Crystal; Symmetry; Functional; Result
triclinic C12H24Br2FeN24O6; No. 2; r2SCAN+rVV10; "stiffness matrix element C24 4.4 GPa; stiffness matrix element C25 -1.5 GPa; stiffness matrix element C26 14.1 GPa; stiffness matrix element C34 -1.2 GPa; stiffness matrix element C35 -22.7 GPa; stiffness matrix element C36 -3.8 GPa"
monoclinic Ce2RbS8Sb; No. 8; r2SCAN+rVV10; "minimum S–S interatomic distance 2.06 Å; closest Sb–S contact distance 2.44 Å; closest Ce–S contact distance 2.73 Å; closest Rb–S contact distance 3.24 Å"
orthorhombic Ag6BaZn6; No. 71; DFT (r2SCAN); "ħω_p 5.61 eV; square root of the mean-square Fermi velocity 8.13 ×10⁵ m/s; resistivity–mean free path product (ρλ) 13.5 ×10⁻¹⁶ Ω m²; minimum plasma energy ħω_p 5.39 eV; ωp,max 5.92 eV; product of resistivity and electron mean free path along the most favourable axis 12.4 ×10⁻¹⁶ Ω m²"
monoclinic BiCrF5; No. 15; r2SCAN+U; "occupation n_6s per Bi atom 1.9; mean energy of the filled bismuth 6s states measured from the valence band edge -10.05 eV; occupation n_6p per Bi atom 0.9; mean energy of the filled bismuth 6p states measured from the valence band edge -7.14 eV; occupation n_3d per Cr atom 4.3; mean energy of the filled chromium 3d states measured from the valence band edge -1.45 eV"
tetragonal CuP3Pd4Sr2; No. 115; DFT (r2SCAN); "ħω_p 4.16 eV; square root of the mean-square Fermi velocity 4.95 ×10⁵ m/s; resistivity–mean free path product (ρλ) 14.8 ×10⁻¹⁶ Ω m²; minimum plasma energy ħω_p 3.38 eV; ωp,max 4.50 eV; product of resistivity and electron mean free path along the most favourable axis 12.5 ×10⁻¹⁶ Ω m²"
Tl2SeBr6; P21/c; r2SCAN+rVV10; E_f -0.56 eV per atom
orthorhombic Au3GaLa2; No. 44; DFT (r2SCAN); "imaginary dielectric function ε2 (interband only) at 3 eV 7.7; imaginary dielectric function ε2 (interband only) at 5 eV 9.4"
Ba5MgAg4; P4/mmm; DFT (r2SCAN); "imaginary dielectric function ε2 (interband only) at 0.5 eV 26; imaginary dielectric function ε2 (interband only) at 0.75 eV 8.3; imaginary dielectric function ε2 (interband only) at 1 eV 6.5; imaginary dielectric function ε2 (interband only) at 1.25 eV 6.6; imaginary dielectric function ε2 (interband only) at 1.5 eV 6.1; imaginary dielectric function ε2 (interband only) at 2 eV 6.5"